According to PBEsol + Boltzmann transport, L21 AlScNi$_{2}$ (remark: the same calculation in r2SCAN missed its lab check) has a phonon-limited resistivity at 295 K of 12.9 μΩ cm, a phonon-limited resistivity at 373 K of 16.5 μΩ cm and a phonon-limited resistivity at 673 K of 30.3 μΩ cm.

According to RPBE, Cd on Cu's site in theta-CuAl2 in I4/mcm (remark: not checked against measurements) has a lowest principal value of the elastic dipole (positive if it expands the crystal) of 8.1 eV, a middle principal value of the elastic dipole (positive if it expands the crystal) of 8.1 eV and a highest principal value of the elastic dipole (positive if it expands the crystal) of 10.5 eV.

At the DFT (r2SCAN) level, an In atom (with a share of the trapped electrons; neighbours O at 2.11, 2.19 and 2.33 Å; nearest metal Ga at 2.99 Å; 2.05 Å from the defect) at an O vacancy holding one H (charge -1; as H on metal; the missing O was bonded to 2 In and 1 Ga; nearest metals Ga at 1.8 Å, In at 1.8 Å, In at 2.0 Å, Ga at 3.2 Å and Ga at 3.2 Å) in amorphous InGaZnO_x (In/Ga/Zn molar ratio 1/3/2) (remark: a learned potential made the glass; it may ionize in a larger cell; metals trap two of the electrons, and in HSE06 such forms are almost never as stable as charge +1) shows a gain of s electrons in the atom's sphere (relative to the same atom without the defect) of 0.29.

At the harmonic transition-state theory on optB88-vdW//rev-vdW-DF2 level, the reaction Si2H6* → SiH3SiH2* + H* on Si-terminated CoSi2(111) precovered with 6.3 CH2CHCH2 per nm² (supercell area of 1.12 nm²) (remark: the same calculation in rev-vdW-DF2 missed its lab check on clean surfaces' barriers; the surface itself rearranges; the search may have missed a lower arrangement of the layer; the barrier may be too low, as DFT didn't follow the whole path; a lower path may have been missed) shows a log10 of the forward rate constant in s⁻¹ (200 °C) of -10.6, a log10 of the forward rate constant in s⁻¹ (300 °C) of -6.8, a log10 of the forward rate constant in s⁻¹ (400 °C) of -4.2 and a log10 of the reaction probability per collision from the gas (300 °C, if the layer doesn't block it) of -17.4.

According to HSE06 (partly with r2SCAN force constants) + T-matrix and Boltzmann transport, $\mathrm{N_{O}}$ in monoclinic hafnium oxide (three-coordinate oxygen site, charge state -1, defect density 1 × 10^20 cm^-3, at 300 K, within the RTA, without electron-phonon scattering) (remark: the same calculation in r2SCAN missed its lab check on dopants that give free carriers; the defect's scattering is probably a little low; the host's anharmonic force constants fit less well than usual) has a phonon frequency (below which 50% of the heat is carried) of 2.3 THz and a phonon mean free path (below which 50% of the heat is carried) of 42 nm.

At the RPBE//rev-vdW-DF2 level, Ru–F bond scission in RuF* to give Ru* and F* on C-modified Ru(0001) (3.9 C adatoms per nm²) (supercell area of 1.02 nm²) (remark: the search may have missed a lower arrangement of the layer) shows an activation barrier from the adsorbed reactant of 1.33 eV, a reverse activation barrier from the separately adsorbed products of 0.15 eV and an energy of the transition state less that on the clean surface, both relative to the gas of 0.15 eV.

At the scalar-relativistic r2SCAN level, the Rb–Hf pair (neutral atoms, isolated) (lowest state identified, spin-unrestricted SCF) shows an expectation value of S² (1.4 Å apart) of 3.76, an expectation value of S² (1.5 Å apart) of 3.76, an expectation value of S² (1.6 Å apart) of 3.77, an expectation value of S² (1.8 Å apart) of 3.78, an expectation value of S² (2 Å apart) of 3.78 and an expectation value of S² (2.2 Å apart) of 3.79.

According to DFT (r2SCAN), polar Pca2₁ HfO$_{2}$ with cation-site Y and anion-site F fractions of 12.5% and 6.25% respectively (no applied stress, Hf$_{28}$Y$_{4}$O$_{60}$F$_{4}$ quasirandom supercell (one configuration), homogeneous reversal via polar-spacer layer interchange) (remark: not checked against measurements) has an energy of the reversed state relative to the start, with the dopants left in place of 67.7 meV per formula unit and a spontaneous polarization (half the charge switched along c) of 47.2 μC/cm².